Relaxed structures from a DFT study of Rh on Hf's site in HfZrO4 (Pc)

They can include metastable forms and reference structures, such as a clean host or a free molecule. Learned potentials proposed many of the starting structures, and made any amorphous part.

A periodic cell (Hf23O96RhZr24, charge -5), relaxed in HSE06:
144
Lattice="-5.2731 -10.1022 5.0861 -5.25 5.0511 -10.1482 5.2808 -5.0511 -10.1641" pbc="T T T"
Zr -0.144 -1.113 -17.83
O -1.407 -4.877 -16.479
O -1.384 0.194 -16.473
O -0.707 -2.193 -15.935
Hf 0.177 -3.879 -15.229
Hf -2.416 -1.151 -15.222
Hf -2.54 -6.339 -15.049
Rh -4.397 -7.983 -14.695
O -3.802 -0.15 -13.951
O -1.16 0.209 -13.968
O -3.781 -5.069 -13.914
O -1.156 -4.857 -13.921
O 0.697 -2.856 -13.422
O -4.539 -2.807 -13.387
O -1.92 -2.141 -13.407
O -1.909 -7.149 -13.172
Zr -2.884 -8.943 -12.716
O -4.814 -8.252 -12.715
Zr -5.362 -6.312 -12.698
Zr -2.746 -3.831 -12.651
Zr 2.517 -3.834 -12.651
Zr -0.128 -1.16 -12.707
Zr -2.788 1.219 -12.666
Zr -0.121 -6.231 -12.649
O 3.698 -5.067 -11.562
O -1.357 -9.925 -11.433
O -4.013 -5.262 -11.398
O 1.169 -5.199 -11.386
O -1.407 -4.846 -11.378
O -4.041 -0.193 -11.396
O -1.407 0.193 -11.428
O -4.003 -10.368 -11.345
O 1.846 -2.843 -10.868
O -5.961 -2.206 -10.904
O -0.739 -2.182 -10.892
O -0.652 -7.208 -10.767
O -3.349 -2.862 -10.836
O -3.325 2.141 -10.813
O -3.244 -7.983 -10.69
O -5.948 -7.162 -10.718
Hf -2.417 -11.274 -10.161
Hf -5.045 -8.908 -10.198
Hf -5.093 -3.896 -10.154
Hf -2.453 -1.157 -10.152
Hf 0.193 -8.959 -10.127
Hf -2.428 -6.246 -10.132
Hf 2.818 -6.213 -10.137
Hf 0.151 -3.869 -10.148
Hf -5.084 1.17 -10.098
O -3.813 -10.291 -8.866
O -1.164 -9.955 -8.873
O 1.365 -5.254 -8.891
O -3.831 -5.237 -8.879
O -6.458 -4.889 -8.903
O -1.224 -4.86 -8.861
O 3.9 -4.938 -8.852
O -3.813 -0.212 -8.857
O -6.429 0.117 -8.87
O -1.185 0.16 -8.918
O -1.915 -12.322 -8.428
O 3.362 -7.315 -8.373
O -7.121 -2.252 -8.434
O -1.921 -2.196 -8.364
O -4.575 -7.937 -8.298
O 0.702 -7.914 -8.333
O -7.228 -7.202 -8.298
O -1.932 -7.204 -8.276
O -4.561 -2.889 -8.317
O 0.705 -2.884 -8.342
O -4.595 2.11 -8.28
Zr 2.517 -3.903 -7.666
Zr -0.15 -1.192 -7.65
Zr -2.766 -8.938 -7.621
Zr 2.488 -8.935 -7.565
Zr -5.43 -6.243 -7.618
Zr -0.142 -6.23 -7.614
Zr -8.121 -3.889 -7.637
Zr -2.796 -3.869 -7.612
Zr -5.465 -1.209 -7.555
Zr -2.809 1.209 -7.604
Zr -0.077 -11.43 -7.485
O -9.153 -5.354 -6.44
O -6.645 -4.798 -6.353
O -1.42 0.15 -6.381
O -4.051 -10.271 -6.342
O 1.132 -10.139 -6.33
O -1.439 -9.862 -6.318
O -4.033 -5.246 -6.341
O 1.231 -5.209 -6.343
O -1.411 -4.84 -6.327
O -8.765 -2.477 -6.327
O -4.062 -0.216 -6.304
O -0.935 -12.348 -5.983
O -3.346 -7.899 -5.79
O 1.91 -7.842 -5.791
O -5.992 -7.223 -5.813
O -0.705 -7.192 -5.78
O -3.366 -2.852 -5.807
O 1.936 -2.865 -5.771
O -0.709 -2.193 -5.826
O -3.338 2.156 -5.782
O -6.043 -2.213 -5.714
Hf -2.411 -11.295 -5.083
Hf -5.091 -8.902 -5.084
Hf 0.162 -8.88 -5.05
Hf -7.774 -6.166 -5.091
Hf -2.45 -6.216 -5.081
Hf -5.096 -3.887 -5.08
Hf 0.195 -3.844 -5.064
Hf -2.45 -1.168 -5.058
O -1.171 0.165 -3.861
O -3.855 -10.276 -3.834
O -1.199 -9.923 -3.829
O -3.825 -5.22 -3.811
O -6.469 -4.891 -3.836
O -1.192 -4.875 -3.809
O -3.801 -0.168 -3.775
O -9.074 -5.492 -3.674
O -4.546 -7.915 -3.3
O -7.156 -7.294 -3.288
O -1.922 -7.237 -3.296
O -4.581 -2.875 -3.263
O -1.928 -2.23 -3.321
O -1.976 -12.234 -3.212
O 0.684 -2.865 -3.24
Zr -2.776 -8.941 -2.58
Zr -5.445 -6.232 -2.549
Zr -0.164 -6.213 -2.529
Zr -2.797 -3.854 -2.519
Zr -0.155 -1.126 -2.465
O -4.036 -10.308 -1.319
O -1.402 -9.907 -1.288
O -4.051 -5.263 -1.257
O -1.433 -4.88 -1.249
O -3.343 -7.924 -0.808
O -6.014 -7.281 -0.807
O -3.368 -2.861 -0.752
O -0.713 -2.23 -0.701
Hf -5.104 -8.952 -0.074
Hf -2.453 -11.272 -0.015
Hf -2.464 -6.263 0.009
O -3.862 -10.272 1.19
O -3.767 -5.2 1.269
O -4.562 -7.896 1.582

A periodic cell (Hf23O96RhZr24, charge -4, net moment 1 μB), relaxed in HSE06:
144
Lattice="-5.2731 -10.1022 5.0861 -5.25 5.0511 -10.1482 5.2808 -5.0511 -10.1641" pbc="T T T"
Zr -0.137 -1.092 -17.856
O -1.414 -4.873 -16.482
O -1.376 0.206 -16.477
O -0.696 -2.186 -15.939
Hf -2.488 -6.25 -15.227
Hf 0.219 -3.856 -15.203
Hf -2.412 -1.173 -15.232
O -1.174 0.197 -13.968
O -3.784 -5.153 -13.948
O -1.156 -4.855 -13.941
O -3.804 -0.178 -13.95
O -1.958 -7.236 -13.435
O -4.549 -2.855 -13.406
O 0.739 -2.846 -13.39
O -1.917 -2.17 -13.427
O -4.582 -8.022 -12.896
Zr -2.799 -8.96 -12.706
Zr -5.425 -6.226 -12.664
Zr -0.125 -6.205 -12.69
Zr -2.764 -3.85 -12.67
Zr -0.133 -1.161 -12.707
Zr -2.789 1.202 -12.672
Zr 2.593 -3.735 -12.558
O 3.694 -5.097 -11.552
O -1.376 -9.905 -11.453
O -4.039 -10.317 -11.396
O -4.02 -5.242 -11.395
O 1.152 -5.19 -11.398
O -1.431 -4.872 -11.402
O -4.039 -0.203 -11.403
O -1.404 0.177 -11.428
O -0.696 -7.223 -10.866
O -3.351 -2.861 -10.858
O -5.958 -2.198 -10.871
O -0.739 -2.195 -10.896
O -3.306 2.12 -10.809
O -3.247 -7.99 -10.707
O -5.943 -7.173 -10.728
O 1.852 -2.865 -10.742
Hf -2.457 -11.264 -10.233
Hf -5.057 -8.904 -10.168
Hf 0.199 -8.921 -10.177
Hf -2.452 -1.168 -10.156
Hf -2.453 -6.247 -10.128
Hf 2.802 -6.209 -10.136
Hf -5.092 -3.891 -10.135
Hf 0.129 -3.881 -10.135
Hf -5.077 1.174 -10.121
O -3.819 -10.288 -8.899
O -1.195 -9.914 -8.911
O 1.346 -5.278 -8.883
O -3.836 -5.238 -8.871
O -6.458 -4.882 -8.875
O -1.238 -4.88 -8.865
O -3.823 -0.204 -8.864
O -6.443 0.158 -8.867
O -1.189 0.166 -8.912
O 3.9 -4.897 -8.847
O -1.926 -12.312 -8.593
O 3.354 -7.279 -8.351
O -7.148 -2.205 -8.372
O -1.928 -2.192 -8.366
O -4.564 -7.941 -8.293
O 0.696 -7.928 -8.349
O -7.214 -7.212 -8.296
O -1.927 -7.222 -8.289
O -4.553 -2.884 -8.325
O 0.656 -2.923 -8.291
O -4.574 2.169 -8.33
Zr -0.183 -11.308 -7.676
Zr -2.789 -8.944 -7.611
Zr 2.491 -8.926 -7.613
Zr -5.427 -6.237 -7.599
Zr -0.157 -6.244 -7.602
Zr -8.108 -3.883 -7.568
Zr -2.786 -3.867 -7.597
Zr 2.461 -3.918 -7.623
Zr -5.428 -1.195 -7.583
Zr -0.149 -1.191 -7.635
Zr -2.802 1.203 -7.621
O -1.111 -12.532 -6.37
O -4.049 -10.271 -6.38
O 1.193 -10.264 -6.379
O -9.13 -5.414 -6.446
O -1.418 0.177 -6.363
O -1.378 -9.933 -6.325
O -4.02 -5.242 -6.333
O 1.232 -5.234 -6.33
O -1.402 -4.864 -6.323
O -6.615 -4.817 -6.331
O -4.055 -0.178 -6.314
O -8.599 -2.755 -5.947
O -3.328 -7.919 -5.792
O 1.911 -7.897 -5.804
O -5.975 -7.24 -5.803
O -0.702 -7.241 -5.775
O -3.343 -2.841 -5.805
O -5.966 -2.169 -5.765
O -0.706 -2.186 -5.814
O -3.358 2.193 -5.839
O 1.929 -2.881 -5.727
Hf -5.078 -8.943 -5.099
Hf 0.184 -8.946 -5.079
Hf -7.756 -6.187 -5.088
Hf -2.441 -6.234 -5.068
Hf -5.079 -3.865 -5.08
Hf -2.294 -11.371 -5.003
Hf 0.187 -3.845 -5.049
Hf -2.445 -1.143 -5.037
Rh -0.009 -12.883 -4.696
O -3.845 -10.314 -3.856
O -1.24 -9.84 -3.794
O -3.814 -5.21 -3.819
O -6.448 -4.884 -3.831
O -1.184 -4.886 -3.805
O -3.789 -0.148 -3.771
O -1.147 0.178 -3.834
O -9.041 -5.331 -3.72
O -4.546 -7.927 -3.315
O -7.17 -7.261 -3.266
O -1.941 -7.214 -3.257
O -4.577 -2.859 -3.26
O -1.918 -2.234 -3.321
O 0.687 -2.879 -3.226
O -2.053 -12.207 -3.051
Zr -2.802 -8.942 -2.577
Zr -5.418 -6.246 -2.566
Zr -0.159 -6.238 -2.532
Zr -2.781 -3.859 -2.528
Zr -0.149 -1.134 -2.462
O -4.052 -10.285 -1.304
O -1.42 -9.892 -1.254
O -4.06 -5.237 -1.279
O -1.431 -4.884 -1.252
O -3.352 -7.903 -0.787
O -5.985 -7.246 -0.807
O -3.37 -2.853 -0.744
O -0.72 -2.232 -0.69
Hf -2.46 -11.272 0.01
Hf -5.098 -8.925 -0.03
Hf -2.46 -6.262 0.011
O -3.848 -10.246 1.206
O -3.807 -5.194 1.231
O -4.524 -7.859 1.676

A periodic cell (Hf23O96RhZr24, charge -3), relaxed in HSE06:
144
Lattice="-5.2731 -10.1022 5.0861 -5.25 5.0511 -10.1482 5.2808 -5.0511 -10.1641" pbc="T T T"
Zr -0.12 -1.091 -17.835
O -1.392 -4.875 -16.487
O -1.365 0.215 -16.467
O -0.708 -2.188 -15.963
Hf -2.444 -6.233 -15.222
Hf 0.189 -3.858 -15.245
Hf -2.413 -1.165 -15.226
O -3.827 -5.248 -13.959
O -1.189 -4.864 -13.961
O -1.172 0.182 -13.954
O -3.803 -0.173 -13.948
O -1.92 -7.245 -13.436
O -4.552 -2.881 -13.405
O 0.705 -2.871 -13.431
O -1.919 -2.182 -13.415
O -4.539 -7.948 -12.994
Zr -2.834 -8.944 -12.688
Zr -5.423 -6.273 -12.657
Zr -0.155 -6.245 -12.692
Zr -2.786 -3.876 -12.687
Zr 2.482 -3.87 -12.709
Zr -0.14 -1.177 -12.691
Zr -2.789 1.205 -12.657
O 3.747 -4.953 -11.475
O -4.033 -10.311 -11.355
O -1.396 -9.918 -11.417
O -4.026 -5.249 -11.397
O 1.188 -5.22 -11.432
O -1.417 -4.869 -11.417
O -4.052 -0.196 -11.401
O -1.403 0.169 -11.424
O -0.698 -7.229 -10.865
O -3.344 -2.865 -10.874
O 1.915 -2.859 -10.888
O -5.974 -2.21 -10.868
O -0.714 -2.195 -10.883
O -5.966 -7.193 -10.762
O -3.299 2.113 -10.798
O -3.263 -7.977 -10.688
Hf -2.44 -11.264 -10.156
Hf 0.177 -3.88 -10.165
Hf -2.449 -1.176 -10.153
Hf -5.061 -8.907 -10.141
Hf 0.191 -8.93 -10.141
Hf -2.442 -6.237 -10.13
Hf 2.822 -6.22 -10.12
Hf -5.089 -3.892 -10.144
Hf -5.083 1.181 -10.116
O -3.819 -10.296 -8.857
O -1.174 -9.944 -8.882
O 1.378 -5.254 -8.903
O -3.831 -5.242 -8.871
O -6.463 -4.883 -8.883
O -1.211 -4.861 -8.883
O -3.811 -0.203 -8.87
O -6.426 0.141 -8.865
O -1.183 0.16 -8.908
O 3.931 -4.927 -8.831
O -1.914 -12.296 -8.363
O 3.37 -7.293 -8.382
O 0.714 -2.883 -8.36
O -1.917 -2.192 -8.355
O -4.579 -7.937 -8.281
O 0.703 -7.9 -8.332
O -7.214 -7.212 -8.3
O -1.919 -7.206 -8.296
O -4.538 -2.886 -8.343
O -7.132 -2.211 -8.342
O -4.567 2.16 -8.315
Zr 2.52 -3.898 -7.659
Zr -0.148 -11.366 -7.574
Zr -2.779 -8.917 -7.613
Zr 2.499 -8.911 -7.601
Zr -5.429 -6.226 -7.597
Zr -0.143 -6.221 -7.604
Zr -8.104 -3.869 -7.575
Zr -2.779 -3.874 -7.608
Zr -5.405 -1.201 -7.598
Zr -0.143 -1.195 -7.633
Zr -2.793 1.195 -7.612
O -9.14 -5.46 -6.358
O -1.41 0.164 -6.373
O -4.043 -10.282 -6.334
O 1.22 -10.268 -6.347
O -1.418 -9.862 -6.337
O -4.019 -5.24 -6.328
O 1.253 -5.229 -6.342
O -1.392 -4.851 -6.327
O -6.625 -4.826 -6.326
O -4.044 -0.181 -6.327
Rh 0.189 -13.931 -6.021
O -8.598 -2.803 -5.87
O -0.76 -12.183 -5.813
O -3.334 -7.907 -5.785
O 1.92 -7.901 -5.784
O -5.976 -7.24 -5.802
O -0.691 -7.218 -5.778
O 1.933 -2.859 -5.782
O -3.345 -2.849 -5.813
O -5.965 -2.18 -5.768
O -0.705 -2.194 -5.811
O -3.341 2.18 -5.779
Hf -2.441 -11.282 -5.07
Hf -5.087 -8.918 -5.078
Hf 0.171 -8.932 -5.084
Hf -2.435 -6.223 -5.068
Hf -5.079 -3.879 -5.068
Hf 0.21 -3.856 -5.059
Hf -2.443 -1.168 -5.078
Hf -7.716 -6.215 -5.037
O -1.203 0.213 -3.851
O -3.852 -10.286 -3.817
O -1.21 -9.909 -3.824
O -3.799 -5.214 -3.798
O -6.43 -4.896 -3.809
O -1.175 -4.87 -3.794
O -3.834 -0.187 -3.809
O -9.016 -5.357 -3.673
O -4.546 -7.915 -3.304
O -7.149 -7.282 -3.255
O -1.914 -7.233 -3.287
O -4.562 -2.871 -3.258
O 0.709 -2.851 -3.256
O -1.924 -2.188 -3.297
O -1.964 -12.245 -3.223
Zr -2.777 -8.934 -2.574
Zr -5.415 -6.24 -2.527
Zr -0.166 -6.242 -2.519
Zr -2.777 -3.853 -2.506
Zr -0.167 -1.124 -2.504
O -4.042 -10.294 -1.284
O -1.424 -9.913 -1.259
O -4.07 -5.238 -1.246
O -1.449 -4.903 -1.239
O -3.345 -7.9 -0.849
O -6.018 -7.258 -0.769
O -3.369 -2.851 -0.732
O -0.725 -2.217 -0.73
Hf -2.471 -11.272 0.019
Hf -5.077 -8.913 -0.044
Hf -2.496 -6.276 0.049
O -3.877 -10.233 1.242
O -3.782 -5.14 1.262
O -4.417 -7.712 1.503

A periodic cell (Hf23O96RhZr24, charge -2, net moment 1 μB), relaxed in HSE06:
144
Lattice="-5.2731 -10.1022 5.0861 -5.25 5.0511 -10.1482 5.2808 -5.0511 -10.1641" pbc="T T T"
Zr -0.13 -1.144 -17.727
O -1.539 0.01 -16.637
O -1.396 -4.884 -16.488
O -0.686 -2.219 -15.943
Hf -2.438 -6.24 -15.209
Hf 0.207 -3.876 -15.217
Hf -2.437 -1.158 -15.239
O -3.79 -5.21 -13.955
O -1.173 -4.87 -13.953
O -3.832 -0.186 -13.964
O -1.224 0.238 -14.011
O -4.538 -7.911 -13.457
O -1.905 -7.24 -13.412
O -4.541 -2.863 -13.411
O 0.711 -2.858 -13.411
O -1.906 -2.156 -13.415
Zr -0.143 -1.109 -12.757
Zr -2.815 -8.951 -12.655
Zr -0.149 -6.241 -12.679
Zr -2.764 -3.85 -12.68
Zr 2.48 -3.849 -12.697
Zr -2.758 1.182 -12.721
Zr -5.41 -6.293 -12.621
O -3.845 -10.494 -11.542
O 3.866 -4.875 -11.456
O -1.337 -9.88 -11.405
O -4.028 -5.213 -11.407
O 1.225 -5.227 -11.419
O -1.407 -4.866 -11.412
O -4.012 -0.171 -11.411
O -1.376 0.206 -11.438
O -3.328 -7.895 -10.902
O -0.695 -7.225 -10.852
O 1.941 -2.883 -10.853
O -3.34 -2.848 -10.864
O -0.705 -2.182 -10.89
O -3.324 2.191 -10.858
O -5.978 -7.215 -10.849
O -5.954 -2.182 -10.846
Hf -2.451 -11.257 -10.177
Hf 0.194 -8.929 -10.153
Hf -2.458 -6.236 -10.152
Hf 2.832 -6.222 -10.161
Hf 0.18 -3.86 -10.158
Hf -2.423 -1.164 -10.16
Hf -5.083 -3.882 -10.141
Hf -5.062 1.194 -10.13
Rh -4.94 -8.747 -9.903
O -3.834 -10.256 -8.894
O -1.186 -9.929 -8.887
O -3.844 -5.258 -8.867
O 1.437 -5.247 -8.891
O -1.202 -4.867 -8.882
O 4.078 -4.868 -8.941
O -6.477 -4.845 -8.881
O -3.813 -0.182 -8.879
O -6.439 0.164 -8.876
O -1.18 0.187 -8.907
O 3.353 -7.275 -8.409
O 0.687 -2.875 -8.351
O -1.936 -12.266 -8.318
O 0.7 -7.927 -8.336
O -7.212 -7.181 -8.274
O -1.947 -7.233 -8.34
O -4.561 -2.887 -8.325
O -7.191 -2.176 -8.327
O -1.932 -2.178 -8.347
O -4.555 2.179 -8.324
O -4.566 -7.951 -7.819
Zr -0.153 -11.286 -7.613
Zr -2.782 -8.926 -7.578
Zr 2.493 -8.91 -7.608
Zr -0.162 -6.238 -7.611
Zr -8.054 -3.874 -7.619
Zr -2.787 -3.873 -7.604
Zr 2.479 -3.888 -7.615
Zr -5.414 -1.189 -7.599
Zr -0.146 -1.176 -7.629
Zr -2.788 1.195 -7.596
Zr -5.441 -6.217 -7.546
O -9.307 -5.233 -6.358
O -1.398 0.176 -6.357
O -4.013 -10.334 -6.328
O 1.221 -10.292 -6.335
O -1.389 -9.92 -6.327
O -4.034 -5.24 -6.302
O 1.157 -5.221 -6.34
O -6.681 -4.852 -6.317
O -1.431 -4.871 -6.331
O -4.042 -0.201 -6.333
O -0.718 -12.296 -5.812
O 1.919 -7.909 -5.812
O -0.703 -7.242 -5.787
O -8.611 -2.851 -5.813
O -3.349 -2.859 -5.792
O 1.914 -2.874 -5.793
O -5.973 -2.196 -5.779
O -0.721 -2.19 -5.811
O -5.965 -7.182 -5.66
O -3.301 2.115 -5.728
O -3.247 -7.988 -5.61
Hf 0.184 -13.982 -5.101
Hf -2.444 -11.284 -5.064
Hf -5.055 -8.91 -5.094
Hf 0.187 -8.939 -5.062
Hf 0.166 -3.869 -5.079
Hf -2.454 -1.168 -5.08
Hf -7.726 -6.225 -5.044
Hf -2.439 -6.236 -5.038
Hf -5.087 -3.875 -5.047
O -9.115 -5.198 -3.851
O -3.834 -10.294 -3.804
O -1.187 -9.938 -3.791
O -3.826 -5.231 -3.785
O -6.467 -4.871 -3.786
O -1.196 -4.872 -3.798
O -3.829 -0.19 -3.794
O -1.203 0.184 -3.831
O -1.936 -12.292 -3.258
O -4.556 -2.875 -3.252
O 0.706 -2.871 -3.276
O -1.925 -2.187 -3.285
O -4.575 -7.942 -3.218
O -7.216 -7.213 -3.216
O -1.918 -7.212 -3.21
Zr -0.156 -1.178 -2.557
Zr -2.787 -8.928 -2.54
Zr -5.421 -6.235 -2.521
Zr -0.14 -6.228 -2.52
Zr -2.781 -3.865 -2.519
O -4.042 -10.292 -1.268
O -1.419 -9.906 -1.253
O -1.401 -4.861 -1.251
O -4.023 -5.245 -1.248
O -3.341 -7.917 -0.706
O -5.982 -7.235 -0.711
O -3.357 -2.853 -0.731
O -0.715 -2.195 -0.749
Hf -2.431 -11.304 0.01
Hf -5.085 -8.928 -0.007
Hf -2.449 -6.228 0.01
O -3.854 -10.281 1.256
O -3.826 -5.222 1.276
O -4.576 -7.921 1.803

A periodic cell (Hf23O96RhZr24, charge -1), relaxed in HSE06:
144
Lattice="-5.2731 -10.1022 5.0861 -5.25 5.0511 -10.1482 5.2808 -5.0511 -10.1641" pbc="T T T"
Zr -0.171 -1.17 -17.74
O -1.381 -4.872 -16.486
O -1.395 0.193 -16.511
O -3.288 -2.808 -15.907
O -0.661 -2.188 -15.91
Hf -2.437 -6.223 -15.222
Hf 0.203 -3.893 -15.227
Rh -2.197 -1.256 -14.985
O -1.181 -4.874 -13.954
O -3.765 -0.212 -14.028
O -1.164 0.147 -13.954
O -3.813 -5.246 -13.945
O -4.545 -7.925 -13.416
O -1.911 -7.237 -13.423
O -4.561 -2.903 -13.368
O 0.719 -2.882 -13.426
O -1.943 -2.189 -13.261
Zr -2.774 -8.923 -12.682
Zr -5.42 -6.24 -12.686
Zr -0.139 -6.242 -12.681
Zr -2.792 -3.907 -12.653
Zr 2.5 -3.866 -12.701
Zr -0.115 -1.203 -12.664
Zr -2.78 1.146 -12.72
O -4.025 -10.289 -11.413
O -1.397 -9.918 -11.411
O -4.043 -5.244 -11.396
O 1.238 -5.23 -11.438
O -1.401 -4.882 -11.404
O 3.869 -4.867 -11.434
O -4.028 -0.187 -11.429
O -1.393 0.191 -11.416
O -3.346 -7.914 -10.876
O -5.97 -7.24 -10.866
O -0.707 -7.249 -10.872
O 1.93 -2.847 -10.912
O -5.97 -2.186 -10.867
O -0.698 -2.19 -10.858
O -3.341 2.186 -10.873
O -3.339 -2.88 -10.829
Hf -5.091 -8.941 -10.165
Hf 2.828 -6.219 -10.168
Hf -2.436 -1.182 -10.153
Hf -2.439 -11.281 -10.148
Hf 0.203 -8.921 -10.133
Hf -2.451 -6.238 -10.136
Hf -5.086 -3.87 -10.136
Hf 0.204 -3.877 -10.147
Hf -5.072 1.18 -10.142
O -3.813 -10.289 -8.882
O -1.18 -9.927 -8.884
O -3.828 -5.238 -8.87
O 1.455 -5.226 -8.928
O -6.456 -4.876 -8.866
O -1.192 -4.862 -8.881
O 4.078 -4.877 -8.907
O -3.814 -0.175 -8.893
O -6.438 0.175 -8.874
O -1.183 0.177 -8.886
O -1.945 -7.241 -8.351
O 3.356 -7.232 -8.377
O 0.722 -2.828 -8.401
O -1.91 -12.284 -8.349
O -4.578 -7.943 -8.343
O 0.711 -7.905 -8.339
O -7.189 -7.248 -8.339
O -4.571 -2.873 -8.33
O -7.189 -2.183 -8.334
O -1.932 -2.172 -8.336
O -4.559 2.185 -8.324
Zr -0.138 -11.269 -7.595
Zr -2.783 -8.925 -7.608
Zr -5.422 -6.25 -7.599
Zr -0.16 -6.215 -7.599
Zr -8.05 -3.864 -7.594
Zr -2.795 -3.863 -7.604
Zr 2.468 -3.898 -7.574
Zr -5.418 -1.179 -7.606
Zr -0.141 -1.188 -7.615
Zr -2.784 1.188 -7.609
Zr 2.484 -8.846 -7.545
O 1.042 -5.043 -6.487
O -4.041 -10.285 -6.325
O 1.226 -10.25 -6.317
O -1.413 -9.92 -6.339
O -9.314 -5.232 -6.323
O -4.083 -5.229 -6.324
O -6.696 -4.872 -6.322
O -1.499 -4.883 -6.324
O -4.035 -0.188 -6.343
O -1.409 0.191 -6.338
O -0.709 -12.292 -5.796
O -3.361 -7.903 -5.813
O -5.984 -7.24 -5.783
O -0.723 -7.231 -5.792
O -3.364 -2.851 -5.793
O -8.62 -2.845 -5.793
O 1.91 -2.819 -5.801
O -5.991 -2.194 -5.793
O -0.725 -2.198 -5.82
O -3.339 2.184 -5.79
Hf 0.179 -13.978 -5.069
Hf -2.442 -11.279 -5.056
Hf -5.088 -8.924 -5.066
Hf 0.221 -8.869 -5.054
Hf -7.727 -6.238 -5.06
Hf -2.474 -6.232 -5.064
Hf -5.096 -3.87 -5.064
Hf 0.177 -3.883 -5.083
Hf -2.445 -1.178 -5.082
O -3.819 -10.256 -3.803
O -1.188 -9.916 -3.809
O -9.095 -5.226 -3.794
O -3.827 -5.22 -3.793
O -6.461 -4.875 -3.794
O -1.186 -4.879 -3.804
O -3.823 -0.184 -3.813
O -1.188 0.17 -3.812
O -1.929 -12.283 -3.26
O -4.557 -7.905 -3.268
O -7.192 -7.231 -3.253
O -1.926 -7.23 -3.264
O -4.561 -2.869 -3.258
O 0.711 -2.891 -3.256
O -1.921 -2.187 -3.277
Zr -2.782 -8.909 -2.523
Zr -5.419 -6.229 -2.519
Zr -0.136 -6.236 -2.55
Zr -2.78 -3.864 -2.524
Zr -0.148 -1.195 -2.535
O -4.054 -10.269 -1.255
O -1.418 -9.916 -1.255
O -1.409 -4.863 -1.258
O -4.044 -5.23 -1.242
O -3.353 -7.898 -0.711
O -5.985 -7.242 -0.719
O -3.356 -2.85 -0.728
O -0.719 -2.196 -0.736
Hf -2.457 -11.279 0.012
Hf -5.089 -8.919 0.013
Hf -2.454 -6.21 0.023
O -3.836 -10.281 1.279
O -3.824 -5.208 1.301
O -4.57 -7.913 1.818
